When oxygen at a substitutional site in diamond-cubic Ge (C_2v-symmetric defect with net charge 0, using the measured cell parameters) is calculated with r2SCAN meta-GGA, the average O–Ge bond length (2 bonds of the defect O, 64-site supercell, single k-point) is 1.854 angstrom and the net μ_spin is 0 μB.